r2SCAN+U run on Ti2V2O7 [P-1] finished: ΔH_f = -2.94 eV per atom
DFT (r2SCAN) run on Eu2OsH6 [Fm-3m] finished: ΔH_f = -0.67 eV per atom
DFT-PBEsol run on Nb3Ni3C [Fd-3m] finished: ΔH_f = -0.35 eV per atom
r2SCAN+rVV10 run on CuInTe2 [I-42d] finished: ΔH_f = -0.33 eV per atom [expt.: formation enthalpy = -107.1 kJ/mol, or -0.2775 eV/atom]
DFT (r2SCAN) run on spinel MgSc2S4 finished: ΔH_f = -2.06 eV per atom
DFT (r2SCAN) run on BaAg6As2 [P4/mmm] finished: ΔH_f = -0.31 eV per atom
DFT (r2SCAN) run on MgMn2O4 [I41/amd] finished: ΔH_f = -2.36 eV per atom
HSE06+D3 run on ordered Cd0.6Zn0.4Te0.2Se0.8 [P1] finished: ΔH_f = -0.69 eV per atom